DFT results

Ca3Pd (space group Pnma) (r²SCAN geometry, c < a < b setting) was studied in PBEsol + Boltzmann transport with a constant mean free path (remark: the same calculation in r2SCAN missed its lab check; the mean Hall coefficient's sign depends on the scattering that is assumed), where its ordinary Hall effect (OHE) coefficient in a weak a-axis magnetic field at 295 K (negative for electrons) equals 1.64 ×10⁻¹⁰ m³/C, its ordinary RH (B ∥ b, B → 0, 295 K) equals 0.316 ×10⁻¹⁰ m³/C, its ordinary weak-field Hall coefficient at 295 K with the field along the c axis (negative for electron-like carriers) equals 10.3 ×10⁻¹⁰ m³/C and its ordinary RH at 295 K (low-field limit, directional average, negative if electron-like) equals 4.07 ×10⁻¹⁰ m³/C.

the reaction 1/2 [RhCl3]2(g) + 3/2 HCOOH(g) → Rh(s) + 3/2 CO2(g) + 3 HCl(g) was studied in r2SCAN+rVV10//rev-vdW-DF2 (remark: this method missed its lab check, putting depositions too far uphill), where its ΔE_rxn (electronic) equals -1.52 eV, its free energy of reaction, ΔGr, at 200 °C and a partial pressure of 1 bar for each gas equals -3.20 eV, its free energy of reaction, ΔGr, at 300 °C and a partial pressure of 1 bar for each gas equals -3.49 eV and its free energy of reaction, ΔGr, at 400 °C and a partial pressure of 1 bar for each gas equals -3.79 eV.

the reaction MnO3Cl(g) → MnO2Cl(g) + O(g) was studied in r2SCAN-D4//ωB97X-D3(BJ) (remark: not checked against measurements; the double hybrid and the other functionals disagree; a ground state's spin is unsure), where its BDE(0 K) equals 3.84 eV.

Within DFT (r2SCAN), a recoiling C atom in SiC (space group F-43m) (22.6 eV PKA bonded to 4 Si, 184-atom supercell, 0 K, recoil along [1 0.08 0.09], 55° from the direction to a bonded neighbor, impact parameter 0.5 Å relative to the C atom 4.3 Å ahead, single trajectory) (remark: not checked against measurements) is found to have an excess potential energy ΔE_pot over the pristine lattice at the trajectory's highest-energy snapshot of 18.70 eV.

Within HSE06 on r2SCAN geometries, an In atom (bonded to 6 O; 2.68 Å from the defect) at interstitial H (charge +1; as a hydroxyl; nearest metals In at 2.6 Å, In at 2.7 Å, In at 2.8 Å, Ga at 2.8 Å and Zn at 2.9 Å) in a-InGaZnO4 obtained at a quenching rate of 270 K ps⁻¹ (remark: such values missed their lab check, which had only other elements; a learned potential made the glass; includes a lasting rearrangement of the glass) is found to have a C_Q (e²qQ/h) of ¹¹⁵In of 210 MHz.

Within rev-vdW-DF2, SiCl2(ads) → SiCl(ads) + Cl(ads) on the Cu(111) surface (remark: not checked against measurements) is found to have a reaction energy for separately adsorbed reactants and products of -0.07 eV.

the C_Si substitutional defect at the coincidence interface formed by the Si-terminated (111) surfaces of CoSi2 and zinc-blende SiC (one impurity atom per 1.10 nm², near-coincidence match of 9:13 surface cells, in-plane rotation 13.9°, misfit accommodated by straining SiC 1.5% and 1.5%) was studied in RPBE (remark: the same calculation in r2SCAN missed its lab check; an idealized interface, with no sites tried inside the SiC; includes a transfer of charge that parted faces wouldn't have), where its Rice-Wang change in cleavage work per impurity atom (negative when embrittling), impurity left on the SiC side of the cleaved interface equals 0.36 eV.

a-Ga2O3:H_i (180-atom cell, configuration 2) was studied in DD-PBE0 + transition-state theory with r2SCAN prefactors (remark: a learned potential made the glass; the activation energy is too high, to judge by measurements), where its log₁₀(D / cm² s⁻¹) at 100 °C for EF = E_CBM, including trapping at q = -1 equals -37.0, its log₁₀(D / cm² s⁻¹) at 200 °C for EF = E_CBM, including trapping at q = -1 equals -29.4, its log₁₀(D / cm² s⁻¹) at 300 °C for EF = E_CBM, including trapping at q = -1 equals -24.4 and its log₁₀(D / cm² s⁻¹) at 400 °C for EF = E_CBM, including trapping at q = -1 equals -20.9.

Within PBE0-D3(BJ), the gas-phase reaction SiMe3(NiPr2) → SiHMe3 + iPrN=CMe2 is found to have an absolute wavenumber of the transition state's imaginary normal mode of 512 cm⁻¹, a length of the C-H bond being cleaved at the first-order saddle point of 2.004 Å, a length of the Si-N bond being cleaved at the first-order saddle point of 1.942 Å and a forming Si-H bond length in the transition state of 1.681 Å.

The reaction SiH2(g) + H* → SiH3* (insertion in a surface bond) at a surface Si atom on H-terminated Si0.5Ge0.5(001)-(2×1), pseudomorphically strained to Si (−2.0%) (surface supercell of 2.36 nm²) was studied in ωB97M-V//r2SCAN+rVV10 with a CCSD(T) cluster correction (remark: not checked against measurements; a structure isn't fully relaxed; one random arrangement of the alloy), where its energy change on going from the separated reactants to the product equals -2.74 eV.

Within optB88-vdW//r2SCAN+rVV10, an inhibitor layer of aniline (bound by aniline + NH2* → C6H6N* + NH3) on (001)-oriented monoclinic HfO2 with an aminated surface of 3.8 NH2 bridges and 3.8 OH bridges per nm² (supercell area of 1.06 nm²) (remark: r2SCAN+rVV10 missed its lab check on layers' densities and losses; the slab has a lower form) is found to have a reaction energy per added molecule from 0 to 0.9 per nm² of -0.08 eV, a reaction energy per added molecule from 0.9 to 1.9 per nm² of -0.20 eV, a reaction energy per added molecule from 1.9 to 2.8 per nm² of -0.25 eV and a reaction energy per added molecule from 2.8 to 3.8 per nm² of -0.39 eV.

Within TASK, D022 Al3Nb (space group I4/mmm) (Strukturbericht D0_22) (remark: not checked against measurements) is found to have a Sharvin conductance per unit area through the (001) plane of 0.0932 ×10¹⁵ S/m², a Sharvin conductance per unit area through the (100) plane of 0.0848 ×10¹⁵ S/m², a Sharvin conductance per unit area through the (110) plane of 0.0837 ×10¹⁵ S/m², a Sharvin conductance per unit area through the (101) plane of 0.0910 ×10¹⁵ S/m², a Sharvin conductance per unit area through the (111) plane of 0.0881 ×10¹⁵ S/m² and an orientation-averaged ballistic conductance per unit area of 0.0922 ×10¹⁵ S/m².

Within r2SCAN with spin–orbit coupling + a Boltzmann size-effect model, hexagonal WC (grain-boundary-free, perfectly rough surfaces (p = 0), orientationally averaged) (remark: not checked against measurements; its bulk resistivity comes from a calculation that missed its lab check) is found to have a square-wire resistivity at 295 K and 5 nm linewidth of 78.9 uOhm cm, a square-wire resistivity at 295 K and 10 nm linewidth of 47.4 uOhm cm, a square-wire resistivity at 295 K and 20 nm linewidth of 31.2 uOhm cm and a square-wire resistivity at 295 K and 50 nm linewidth of 21.3 uOhm cm.

Within HSE06 ΔSCF on r2SCAN+rVV10 geometries, a surface Si atom (bonded to 3 Si, and to Br of the adsorbate; 0.2 Å below the adsorbate-free surface's top heavy atom) beside reacted TiBr4 (split into Br3Ti (on Si) and Br (on Si)) on bare Si(100), with buckled dimers (p(2×2)) (coverage 0.85 per nm²) (remark: its lab check passed, but had no case like this; other products may be lower) is found to have a Si 2p3/2 BE (vs. E_vac of the adsorbate-free surface, one-point calibration to experiment) of 104.86 eV and a Si 2p3/2 relative binding energy (substrate line set to zero) of 0.57 eV.

A vacant germanium site (Va(Ge)) in rutile GeO2 (charge -2, spin 1, about Ci symmetry, nucleus: O with 3 Ge at 1.88 to 1.93 Å, 2.48 Å from the atom with the most spin, mean of 2 alike) was studied in PBEsol on HSE06 geometries, where its isotropic part of the ¹⁷O hyperfine tensor equals -4.58 MHz, its anisotropic ¹⁷O hyperfine coupling constant b (A∥ = a + 2b) equals -7.78 MHz, its nuclear quadrupole coupling constant of ¹⁷O equals 6.36 MHz and its net spin within the atom's Voronoi cell equals 0.092 electrons.

La on Al's site in ScAl7N8 (space group Cm) (an ordered alloy, on the 2a site with 4 N neighbours at a mean 1.91 Å) was studied in DD-RSH-CAM (remark: the carriers may be the host's own; a charge may not be stable), where its highest stable charge state equals 2 e.